Simulation summary

| Formula | Symmetry | Functional | Remark | Average electron effective mass [m₀] |
|---|---|---|---|---|
| zinc beryllium oxide (Zn2BeO3) | Imm2, no. 44 | r2SCAN+rVV10 | - | 0.32 |
| barium neodymium zinc oxide (BaNd2ZnO5) | I4/mcm, no. 140 | HSE06 with spin-orbit coupling where it matters, over all directions | without spin-orbit coupling | 0.75 |
| scandium gallium oxide (ScGaO3) | C2/m, no. 12 | r2SCAN+rVV10 | - | 0.48 |
| Cu4Mo5O17 | P-1 | r2SCAN, without spin-orbit coupling, over all directions | - | 4.67 |
| scheelite-type WBaO4 | - | r2SCAN+rVV10, without spin-orbit coupling, over all directions | - | 2.41 |
| cesium zinc tin phosphide (Cs2Zn3SnP4) | Cm, no. 8 | r2SCAN+rVV10, without spin-orbit coupling, over all directions | - | 0.18 |
| Sr3Zr2O7 | I4/mmm | r2SCAN, without spin-orbit coupling, over all directions | - | 0.56 |
| Al2SbAs | I-42d, no. 122 | r2SCAN+rVV10 | - | 0.35 |